When AuBr (aurous bromide) (P42/ncm) is calculated with r²SCAN, the calculated band gap is 1.92 eV.
When K2MnCl6 (potassium hexachloromanganate(IV)) (Fm-3m) is calculated with r2SCAN with spin-orbit coupling in second variation, the r2SCAN m_orb at the site with the largest local moment is 0.000 μB.
We ran r²SCAN on K3Rh5Te10 (Cm) and found that its crystal density is 5.70 g/cm3, its formation energy with respect to competing phases is 6 meV/atom, its cohesive energy is 3.56 eV/atom and its D(EF) is 0.31 per eV per atom.
We ran r²SCAN on Na2TcF6 (P42/mnm) and found that its calculated min. direct gap is 4.15 eV.
We ran r2SCAN+D4 on NH4HPCl3 (C2/m) and found that its volume is 15.7 Å³ per atom.
We ran HSE06 on Bi2O3 (bismuth trioxide) (Pnma) and found that its calculated min. direct gap is 3.87 eV. When Bi2O3 (β, tetragonal, P-421c) is measured, the band gap is 2.58 eV.
We ran r2SCAN+D4 on CdWCl6 (P-6m2) and found that its maximum local magnetic moment is 1.14 μB, its volume magnetization μ0M is 0.00 T and its energy gain of the FM state over the most stable alternative spin configuration is -13 meV per magnetic atom.
We ran r²SCAN on Cs3Er2Sb3 (Pmmn) and found that its ΔEf is -0.84 eV/atom.
When BaNiTeO6 (P312) is calculated with r2SCAN+rVV10, the ΔEf is -1.69 eV/atom.
We ran r²SCAN on HfNi2Pt (P4/mmm) and found that its volume is 13.8 Å³ per atom.
When CdTcI2Cl4 (P-1) is calculated with HSE06+D3, the calculated min. direct gap is 1.10 eV and the crystal density is 4.71 g/cm3.
We ran r²SCAN on Sr3FeRuO7 (I4mm) and found that its ΔEf is -2.33 eV/atom.